Relaxed structures from a DFT study of the aqueous oxidation of the Si-H bond of SiH(NH2)2-H (a cluster model of hydrogen-rich nitride or polysilazane) by peracetic acid; 3 further explicit waters, multistep oxidation

They can include metastable forms and fragments. Learned potentials proposed many of the starting structures.

The reactants' complex (2 C, 16 H, 2 N, 6 O and 1 Si atoms, singlet), relaxed in B3LYP-D4 in a continuum of water:
27
pbc="F F F"
N 2.834 0.501 0.88
Si 2.306 1.23 -0.551
N 0.954 0.269 -1.328
H 3.381 1.262 -1.56
O -0.677 -0.515 0.689
O -2.069 -0.192 0.56
C -2.314 1.092 0.279
C -3.79 1.355 0.166
O -1.441 1.932 0.132
O 1.706 -2.43 -1.885
O -0.317 -3.008 -0.144
O 0.418 0.64 2.842
H 2.216 0.477 1.697
H 3.486 -0.282 0.867
H 1.69 2.544 -0.298
H 0.493 0.761 -2.104
H 1.28 -0.658 -1.688
H -0.501 -2.09 0.218
H -4.06 2.144 0.884
H -4 1.733 -0.846
H -4.388 0.456 0.358
H 0.988 -2.742 -1.274
H 1.481 -2.801 -2.751
H 0.209 0.04 -0.597
H -0.078 -3.544 0.627
H -0.041 0.239 2.051
H 0.236 1.589 2.776

The products' complex (2 C, 16 H, 2 N, 6 O and 1 Si atoms, singlet), relaxed in B3LYP-D4 in a continuum of water:
27
pbc="F F F"
N -1.115 1.207 -1.138
Si -1.654 0.529 0.631
N -2.267 -0.028 2.428
H 0.672 0.621 0.592
O -0.115 0.651 1.221
O 2.047 0.457 -0.237
C 2.136 -0.047 -1.394
C 3.504 -0.452 -1.91
O 1.139 -0.239 -2.157
O -0.969 -1.966 -2.16
O 0.861 0.419 3.774
O -2.195 -0.914 0.039
H -0.833 2.19 -1.072
H -0.313 0.695 -1.567
H -2.59 1.672 0.736
H -1.803 -0.879 2.763
H -3.275 -0.217 2.435
H -1.892 1.176 -1.806
H 3.669 -0.02 -2.909
H 3.531 -1.548 -2.021
H 4.308 -0.139 -1.231
H -0.711 -2.882 -1.972
H -0.124 -1.455 -2.167
H 0.515 0.523 2.856
H 1.381 1.22 3.933
H -2.099 0.698 3.133
H -1.807 -1.274 -0.798

An intermediate (2 C, 16 H, 2 N, 6 O and 1 Si atoms, singlet), relaxed in B3LYP-D4 in a continuum of water:
27
pbc="F F F"
N -1.016 -0.086 -0.435
Si -0.203 -1.374 0.431
N -0.936 -2.698 -0.885
H 1.151 -1.824 0.018
O 0.73 -0.265 1.529
O -0.133 0.481 2.413
C 0.169 1.788 2.464
C -0.706 2.502 3.451
O 1.046 2.308 1.799
O 0.343 -1.983 -3.483
O 2.544 1.692 -0.583
O 0.734 0.574 -2.471
H 0.046 0.392 -1.761
H -1.898 -0.303 -0.898
H -0.913 -2.084 1.524
H -0.56 -2.532 -1.837
H -0.659 -3.648 -0.619
H -1.121 0.8 0.058
H -0.072 2.853 4.281
H -1.5 1.856 3.845
H -1.141 3.384 2.959
H 0.563 -1.062 -3.207
H 1.2 -2.427 -3.573
H 1.941 1.314 -1.258
H 1.996 1.776 0.221
H -1.96 -2.704 -0.953
H 0.353 1.269 -3.029
